Simulation summary

formula  case  method  remark  nuclear quadrupole coupling constant C_Q of ⁶⁷Zn [MHz]
amorphous oxide of Ga and Zn in the atomic ratio 2:1  Zn atom (bonded to 4 O; 3.34 Å from the defect) at interstitial H (charge -1; as H on metal; nearest metals Zn at 1.6 Å, Ga at 1.8 Å, Ga at 2.9 Å, Zn at 3.1 Å and Zn at 3.2 Å)  LAK on r²SCAN geometries  such values missed their lab check; a learned potential made the glass; usually not the lowest form at this charge  -29.7
amorphous In-Ga-Zn-O (In:Ga:Zn = 1:1:2)  Zn atom (bonded to 4 O at 1.94 to 2.03 Å), non-defective cell, melt-quench realization 7  r²SCAN with semicore states  such values missed their lab check; a learned potential made the glass  11.5